Calculated properties

Pb3V2O8 (lead orthovanadate) (C2) by HSE → calculated band gap 4.21 eV
SrNi3Ge2 (P63/mmc) by r²SCAN → spin polarisation of the current, negative for the minority spin 0.00 %, lowest plasma frequency of any direction 1.16 eV, highest plasma frequency of any direction 5.89 eV, resistivity times mean free path 13.2 10⁻¹⁶ Ω m², resistivity times mean free path, along the best axis 9.1 10⁻¹⁶ Ω m², resistivity times mean free path, along the worst axis 132.2 10⁻¹⁶ Ω m²